First-principles data

Formula	Space group	Case	Theory	Remark	Top optical phonon [cm⁻¹]
cesium tin lead iodide (Cs2SnPbI6)	P4/m, tetragonal	-	PET-OMAD-S (machine-learned potential)	without LO-TO splitting	109
Rb2CaH4	I4/mmm	-2% biaxial strain in the (110) plane	PET-MAD-S 1.6 (machine-learned potential)	without LO-TO splitting	1202
ordered GeS0.5Se0.5	-	2D sheet, in-plane εxx = εyy = +1%	PBE	doubtful: it relaxed to a cell whose proportions differ from the given one's by over 8%; without LO-TO splitting	301
Ru-Co-Pt-Al compound Ru2CoPtAl4	Cmmm, orthorhombic	-	MACE-MPA-0 (machine-learned potential)	without LO-TO splitting	374
NiAg	P63/mmc	-	MACE-MPA-0 (machine-learned potential)	without LO-TO splitting	207
gallium telluride (GaTe)	-	2D sheet, in-plane εxx = εyy = -2.4%	PBEsol	without LO-TO splitting	291
CaPbF4	P4/mmm	-	PBE	without LO-TO splitting	352
Y-Pt-Bi compound YPtBi	F-43m, cubic	under uniaxial strain of -0.8% in the [001] direction	MACE-MPA-0+D3(BJ) (machine-learned potential)	without LO-TO splitting	161